DFT results

compound, symmetry, case, method, remark, net magnetic moment of the defect with charge +7 [μB]
monoclinic HfO₂, No. 14, defect pair of F at the O position and S at the O position, hybrid DFT (HSE06), F_O–S_O(+7) is lower with its parts further apart; F_O–S_O(+7) may not be converged; a level of F_O–S_O may be missing, 0